Simulation summary

We ran r2SCAN+SOC on Ti2ReB2 [P4/mbm] (r2SCAN lattice parameters and atomic positions) and found that its resistivity–mean free path product for transport along a, constant-λ approximation is 30.0 ×10⁻¹⁶ Ω m², its product of bulk resistivity and electron mean free path for current along c, with constant mean free path is 11.0 ×10⁻¹⁶ Ω m² and its resistivity times electron mean free path (same λ for all states, from the directional mean of the conductivity) is 19.1 ×10⁻¹⁶ Ω m². We ran r2SCAN+rVV10 on brookite TiO2(111) (Pbca, free-standing slab, 2 cation layers) (indexed with a = 9.2 Å, b = 5.4 Å, c = 5.1 Å, no adsorbates) (remark: not checked against measurements) and found that its surface stress along the 7.47 Å cell edge (tensile positive) is 0.98 N/m, its diagonal component of the surface stress tensor perpendicular to the 7.47 Å lattice vector (tension taken as positive) is 0.82 N/m and its shear surface stress abs(f12) (axis 1 along the 7.47 Å lattice vector) is 0.30 N/m. We ran RPBE on r2SCAN+rVV10 geometries on one Sr atom on free-standing graphene with a 21.8° tilt boundary of pentagons and heptagons (remark: the same calculation in r2SCAN+rVV10 missed its lab check) and found that its binding energy at the most stable site, relative to the free atom (positive = bound) is 1.04 eV, its transition-state energy for penetration relative to the free atom is 9.71 eV, its energy relative to an adatom on the pristine sheet at its deepest site is -0.68 eV and its transition-state energy for passing through the sheet, relative to an adatom on the pristine sheet is 10.07 eV. When the reaction SiMe(NMe2)3 → C7H20N3Si* + H* (by C-H scission; SiMe(NMe2)3 = tris(dimethylamino)(methyl)silane) on clean W(110) (10 Pa gas pressure, 1.13 nm² cell) is calculated with transition-state theory on r2SCAN+rVV10 (remark: this method missed its lab check on sticking probabilities; a lower path may exist; with estimated vibrations), the lg(A/s⁻¹) for the forward reaction of the adsorbed reactant, T = 250 °C is 12.4 and the log10[k(250 °C)/s⁻¹] for the adsorbed precursor state reacting is 9.2. When antipolar orthorhombic (Pbca) Hf0.5Zr0.5O2 with Si on 3.12% of the cation sites and uncompensated vacancies on 1.56% of the O sites (stress-free, one quasi-random Zr16Hf15SiO63 cell) is calculated with HSE06 on r2SCAN+rVV10 geometries (remark: not checked against measurements), the highest occupied energy level vs. that of the polar Pca2_1 polymorph, aligned on the anions is 1.15 eV and the CBO with respect to the polar Pca21 phase, aligned at the anions is 0.04 eV. When SiMeCl3 adsorbed on bare Co(0001) (associative (non-dissociative) adsorption at 1.19 nm⁻²) is calculated with r2SCAN+rVV10 (remark: at best metastable, as a reacted form is lower in r2SCAN+rVV10), the adsorbate charge state from Bader charge analysis (net charge, electron gain negative) is -0.04 e, the work function shift upon adsorption is -0.72 eV and the absolute net spin population of the adsorbate from Hirshfeld analysis is 0.05 μB. We ran scalar-relativistic ωB97M-V on an isolated neutral Y–Y atom pair (lowest electronic state found, head-on collision, vs. center-of-mass energy) (remark: not checked against measurements) and found that its closest-approach distance at 1000 eV is 0.644 angstrom and its closest-approach distance at 3000 eV is 0.4621 angstrom. When S substituting for Si at the coincidence interface of B20 CoSi(001) with Ru(0001) (substituting on the most compressed Si site, one solute atom per 0.96 nm², matched at 5:15 surface cells, rotated by 11.6°, Ru strained by 2.5% and -1.4%) is calculated with r2SCAN (remark: not checked against measurements; an idealized interface, with no sites tried inside the Ru; the host has moments that may be an artifact; the interface was relaxed in a higher electronic state), the E_seg relative to a substitutional site in bulk CoSi (negative if bound) is -0.31 eV. When an O atom (bonded to 1 In and 2 Ga; 3.62 Å from the defect) at interstitial H (charge -1; as a hydroxyl; nearest metals Ga at 2.4 Å, In at 2.4 Å, Ga at 2.4 Å, In at 2.7 Å and Ga at 2.7 Å) in amorphous In-Ga oxide (In:Ga = 2:1) is calculated with r2SCAN (remark: not checked against measurements; a learned potential made the glass; the structure isn't a minimum in HSE06; metals trap two of the electrons, and in HSE06 such forms are almost never as stable as charge +1; without the cell's charged background, about 0.2 eV higher per unit of positive charge; with the core hole its sign may differ), the initial-state O 1s core-level shift (CLS) from the mean O binding energy in the defect-free film is 0.45 eV and the initial-state contribution to the O 1s binding energy shift, referenced to the same atom with no defect present is 0.16 eV. When the reaction O-AlMeCl* + H2O + H2O → O-AlCl(OH)* + CH4 + H2O (co-reactant's ligand exchange; following O-H* + AlMe2Cl → O-AlMeCl* + CH4; the grafted Al is bonded to one O and one OH of the surface) on hydroxylated α-cristobalite SiO2(101) with 4.9 single silanols per nm² (1.63 nm² surface cell) is calculated with ωB97M-V//r2SCAN+rVV10 (remark: not checked against measurements), the co-adsorption energy of both molecules before reaction, negative if bound is -1.63 eV, the overall reaction energy, from separated reactants to separated products is -0.66 eV, the overall reaction energy at the best site found, separated reactants to separated products is -1.55 eV, the pre-desorption reaction energy, from separated reactants to adsorbed products is -2.36 eV and the total desorption energy of the two gaseous products is 1.70 eV. When the Ta–Tl pair (neutral atoms, isolated) (most stable electronic state found, E = 0 for the dissociated atoms) is calculated with scalar-relativistic LDA (remark: not checked against measurements), the interatomic potential energy U(r) at r = 1 Å is 328.5 eV and the interatomic potential energy U(r) at r = 1.1 Å is 208.2 eV. We ran transition-state theory with Eckart tunneling on ωB97M-V//ωB97X-D3(BJ) on the gas-phase reaction between OsO4 and NH3 yielding the addition product OsO2(NH2O)(OH) (remark: not checked against measurements; may be far slower at low pressure) and found that its log10 P_rxn (per collision, T = 100 °C, high-pressure limit) is -25.7, its log10 P_rxn (per collision, T = 200 °C, high-pressure limit) is -21.0, its log10 P_rxn (per collision, T = 300 °C, high-pressure limit) is -18.0 and its log10 P_rxn (per collision, T = 400 °C, high-pressure limit) is -15.8. We ran r2SCAN on an H atom (neighbours Zn at 1.63 Å (which has 3 O), Zn at 1.68 Å (4 O); nearest O at 2.54 and 2.59 Å) at interstitial H (charge -1; as H on metal; nearest metals Zn at 1.6 Å, Zn at 1.7 Å, In at 3.2 Å, In at 3.2 Å and Ga at 3.3 Å) in amorphous form of InGaZnO4 (remark: such values missed their lab check, which had only other elements; a learned potential made the glass; usually not the lowest form at this charge) and found that its ²H quadrupolar coupling constant (C_Q) is 0.071 MHz and its electric field gradient asymmetry parameter is 0.34. We ran transition-state theory on HSE06-D3(BJ)//r2SCAN+rVV10 on the reaction O-[C6H11]* + Hf(NMe2)4 → O-Hf(NMe2)3* + [C6H11]NMe2 (Hf(NMe2)4 = tetrakis(dimethylamido)hafnium) at a full inhibitor layer of 3-hexyne (bound by hexyne + H* → C6H11*; 2.5 per nm²) on a-HfO2 with an OH site density of 6.7 sites/nm² (10 Pa gas pressure, 1.19 nm² cell) (remark: not checked against measurements; an unconfirmed saddle; one patch of a glass that a learned potential made; the separated products may be too high; with estimated vibrations) and found that its log10 of the net rate per site in s⁻¹ at 150 °C, for this reaction in the absence of competing ones is -18.6, its log10 of the net rate per site in s⁻¹ at 250 °C, for this reaction in the absence of competing ones is -16.3 and its log10 of the net rate per site in s⁻¹ at 350 °C, for this reaction in the absence of competing ones is -14.7. We ran r2SCAN+rVV10 on ZrO2:Ti (Pca2₁, Ti on 6.25% of cation sites) ((111) film, -2% epitaxial strain, one Zr30Ti2O64 SQS supercell) and found that its mean BEC of Ti is 5.25 e, its mean BEC of Zr is 5.40 e and its mean BEC of O is -2.69 e. When MoO2Br(ad) → MoOBr(ad) + O(ad) on β-Mo2N(001) (Mo/N-terminated) is calculated with harmonic transition-state theory on r2SCAN+rVV10//rev-vdW-DF2 (remark: the same calculation in rev-vdW-DF2 missed its lab check on barriers), the lg(k_fwd/s⁻¹) at 200 °C is 1.6, the lg(k_fwd/s⁻¹) at 300 °C is 3.6, the lg(k_fwd/s⁻¹) at 400 °C is 5.0 and the common logarithm of the rate constant of the back reaction in s⁻¹ per site, at 300 °C and unit coverages is 5.8. When t-KNbO3(001) (space group P4mm) between Ru-terminated RuAl(001) electrodes in short circuit (17 cation planes thick, ending in NbO2, CsCl-type RuAl strained to fit the film, abrupt single-domain model, at the interface that the polarization points away from) is calculated with r2SCAN+rVV10 (remark: not checked against measurements; the electrode is strained by up to 5.8%), the number of contacts per unit area between film O and electrode Ru atoms is 12.7 per nm², the smallest interatomic separation between film-side O and electrode-side Ru is 2.08 angstrom, the average length of interfacial contacts between O atoms of the film and Ru atoms of the electrode is 2.08 angstrom, the number of contacts per unit area between film Nb and electrode Ru atoms is 25.4 per nm², the smallest interatomic separation between film-side Nb and electrode-side Ru is 2.89 angstrom and the average length of interfacial contacts between Nb atoms of the film and Ru atoms of the electrode is 2.89 angstrom. When CrB-type LuSi(010), Lu termination, smooth bare surface ((Si) subsurface layer 0.63 Å below the top layer as cut, p(1×1) cell) is calculated with LAK + Boltzmann transport (remark: the same calculation in r2SCAN missed its lab check on pure metals), the diffuse scattering fraction 1 - p (0 for specular scattering) is 0.045, the current-direction-averaged slope of film resistivity versus inverse thickness per surface, thick-film limit is 1.84 μΩ cm nm, the Δρ·d per surface, thick-film limit, I ∥ [001] is 1.34 μΩ cm nm, the Δρ·d per surface, thick-film limit, I ∥ [100] is 2.33 μΩ cm nm, the non-specularity 1 − p of electron scattering, unrelaxed geometry (0 if specular) is 0.042 and the fully diffuse value of one surface's contribution to (ρ − ρ0)d in a thick film is 40.46 μΩ cm nm. When the polar Pca2₁ phase of ZrO2 with 6.25 cat.% Y and compensating vacancies on 1.56% of O sites (uniform switching through the tetragonal structure, (001) film, ε_biax = -3%, one quasirandom Zr30Y2O63 cell) is calculated with LDA (remark: the same calculation in r2SCAN+rVV10 missed its lab check; real films switch at far lower fields), the intrinsic coercive field from the maximum slope of the switching path, forward is 11.8 MV/cm and the Ec,int from the path's maximum slope, backward direction is 10.9 MV/cm. When the transition state of the gas-phase oxidative addition Ir(EtCp) + CH4 → IrH(EtCp)(CH3) (S = 0 pathway, step 2 of 2) is calculated with ωB97X-D3(BJ), the abs(ν_imag) is 370 cm⁻¹, the length of the additional Ir-H bond between the two reactants is 2.15 angstrom, the order of the additional iridium-hydrogen bond between the two reacting species from Mayer analysis is 0.14 and the Σq_Hirshfeld (atoms of reactant 1) is -0.10 e. When a Ga atom (bonded to 4 O; 3.60 Å from the defect) at an O vacancy holding one H (charge +1; as H on metal; the missing O was bonded to 3 Ga; nearest metals Ga at 1.8 Å, Ga at 2.0 Å, Ga at 2.1 Å, Ga at 2.8 Å and Ga at 3.4 Å) in In-Ga-Zn oxide (amorphous, 1:4:1 metal atomic ratio) is calculated with r2SCAN (remark: not checked against measurements; a learned potential made the glass; without the cell's charged background, about 0.2 eV higher per unit of positive charge; with the core hole its sign may differ), the initial-state Ga 1s core-level shift (CLS) from the mean Ga binding energy in the defect-free film is 0.56 eV and the initial-state contribution to the Ga 1s binding energy shift, referenced to the same atom with no defect present is 0.05 eV. When the Au interstitial (Au_i) in cubic yttrium oxide is calculated with HSE06 (remark: the guest may have taken a host atom's site), the nearest-neighbour Au–O distance, charge state -1 is 2.34 angstrom. When (111)-oriented polar orthorhombic Hf0.5Zr0.5O2 (space group Pca2_1) between short-circuited (0001)-oriented ruthenium electrodes (6 cation planes thick, ordered alloy, hcp Ru strained to fit the film, abrupt single-domain model, polarization counted from cubic fluorite, polarized from bottom to top, with one O vacancy just above cation plane 5 from the bottom (by its place in the cubic fluorite), on a site that is fourfold in the bulk, one per 45 Å², neutral cell, planes counted from the interface that the polarization points away from) is calculated with r2SCAN+rVV10 (remark: not checked against measurements), the layer-averaged cation Bader charge (cation layer 1) is 2.56 e, the layer-averaged cation Bader charge (cation layer 2) is 2.67 e, the layer-averaged cation Bader charge (cation layer 3) is 2.67 e, the layer-averaged cation Bader charge (cation layer 4) is 2.67 e, the layer-averaged cation Bader charge (cation layer 5) is 2.64 e and the layer-averaged cation Bader charge (cation layer 6) is 2.39 e. When a-InGaZnO (In:Ga:Zn = 5:1:6) with one O atom replaced by F (O site with Zn–O bonds of 1.99 and 2.12 Å and In–O bonds of 2.05 and 2.31 Å before substitution) is calculated with DD-PBE0 (remark: a learned potential made the glass; not checked against measurements; one site in one model; includes a lasting rearrangement of the glass), the Ec − ε(+1/−1) is -0.92 eV.